First-principles data

Calculations on single-layer α-In2Se3-structured Al2S2Se with atomic planes S/Al/S/Al/Se from the bottom up (polar form = fourfold metal below, reversed form = fourfold metal above, evaluated at the polar form's lattice) with HSE06 on r2SCAN+rVV10 geometries (remark: not checked against measurements) yield a valence band edge position E_V relative to E_vac above the slab (at 0.24 of the path from Γ to M) of -5.797 eV and a conduction band minimum at M relative to the top vacuum level of -2.521 eV.

With HISS + one-dimensional multiphonon theory with HSE06 coupling, we obtain for a Ru substitutional on Si in 4H-silicon carbide (hexagonal Si site, spin moment 0 μB in charge state 0 and 1 μB in charge state -1) (remark: such values missed their lab check badly, and real capture can be far faster) a direct non-radiative multiphonon capture cross-section for electrons at room temperature, defect initially in charge state 0 of 2.2e-15 cm².